Simulation summary

formula	system	theory	remark	O K-edge NEXAFS onset shift referenced to the same atom without the defect [eV]	O K-edge XAS centroid shift vs. the same atom in the defect-free structure [eV]
InGaZnO4 in a low-density amorphous state at 5.24 g/cm³	O atom (neighbours Ga at 1.89 Å (which has 4 O), Ga at 2.00 Å (3 O), In at 2.16 Å (5 O); 2.86 Å from the defect) at an O vacancy (charge 0; the missing O was bonded to 1 Ga and 2 Zn; nearest metals Ga at 1.4 Å, Zn at 1.6 Å, Zn at 2.4 Å, Zn at 3.2 Å and In at 3.5 Å)	LAK with a full core hole on r2SCAN geometries	such values missed their lab check; a learned potential made the glass	-0.71	-0.10